{"formula": "monoclinic Pb7S3SeTe3", "sg": "Cm", "case": "lithium substituting for lead (LiPb) (site 4 of 7), 1 in 21", "xc": "PET-MAD-S 1.6 (machine-learned potential)", "substitution energy E_sub [eV]": -1.05}
{"formula": "monoclinic NiSe2O5", "sg": "C2/c", "case": "iron substituting for nickel (FeNi), 1 in 4", "xc": "r2SCAN+rVV10", "total spin moment ms of the cell [Bohr magnetons]": 2, "highest spin moment of any atom [Bohr magnetons]": 3.555}
{"formula": "tetragonal SnCaSe2", "sg": "P4/mmm", "xc": "PBEsol+D3(BJ)", "bulk modulus B0 [GPa]": 59}
{"formula": "tetragonal AlMn2Cr", "sg": "P4/mmm", "case": "neutral manganese-on-chromium antisite (MnCr), 32-atom cell", "xc": "DFT-r2SCAN", "remark": "doubtful", "average DOS within approximately ±0.4 eV of the Fermi level [states/eV per atom]": 0.641, "electron spin polarization in an energy window around EF [%]": -26.06, "total spin moment ms of the cell [Bohr magnetons]": 36.14, "highest spin moment of any atom [Bohr magnetons]": 3.718}
{"formula": "ThN", "case": "(001)-oriented film, about 13 Å thick, with Zr for the outermost Th", "xc": "DFT-r2SCAN", "WF [eV]": 2.68}
{"formula": "triclinic GaSeS", "sg": "P1", "case": "neutral selenium vacancy (VSe) (2-fold site), 36-atom cell, from the pure elements", "xc": "vdW-DF2", "remark": "doubtful: it includes the strain energy of another functional's geometry", "E_f [eV]": 0.16}
{"formula": "monoclinic GaIn5Se6", "sg": "Cm", "xc": "SCAN0", "calculated bandgap energy [eV]": 2.00}
{"formula": "ZrPt4Pd", "sg": "Cmcm", "case": "(010) surface, 11.9 Å film", "xc": "DFT-HSE06", "remark": "doubtful: it includes the strain energy of another functional's geometry", "specific surface energy [J m⁻²]": 2.33}
{"formula": "tetragonal Ir2BaAs2", "sg": "I4/mmm", "case": "(100) surface, 4.0 Å film", "xc": "DFT-HSE06", "calculated bandgap energy [eV]": 0.00}
{"formula": "tetragonal Ga10NiCoSc2", "sg": "P4/mmm", "case": "neutral gallium vacancy (VGa) (next to 8 Ga and 4 Sc), 28-atom cell", "xc": "r2SCAN+SOC", "average DOS within approximately ±0.4 eV of the Fermi level [states/eV per atom]": 0.326}
{"formula": "orthorhombic ZnHg2O3", "sg": "Cmc21", "case": "(100) surface, 5.3 Å film", "xc": "DFT-r2SCAN", "specific surface energy [J m⁻²]": 0.56}
{"formula": "tetragonal GaBa", "sg": "I4/mmm", "case": "tin substituting for gallium (SnGa), 25% Sn", "xc": "TPSS", "remark": "doubtful: the cells may differ in a second way, such as a distortion that only some of them made, so their differences needn't come from the stated change", "average DOS within approximately ±0.4 eV of the Fermi level [states/eV per atom]": 0.656}